crystal & system & method & remark & passivation reaction energy (negative if exothermic) exchanging atoms with Si and α-Ga (Fermi level at mid-gap of In0.5Ga0.5As) [eV] \\
\hline
Ga dangling bond (backed by three As) with Si in place of the Ga near the interface of Al2O3 on In0.5Ga0.5As(110) & 1.1 Å into the In$_{0.5}$Ga$_{0.5}$As from interface 1, its upper (110) face against Al$_2$O$_3$ & HISS & one site in one model; a hybrid's energy for a metal is a doubtful reference; not checked against measurements & 1.26 \\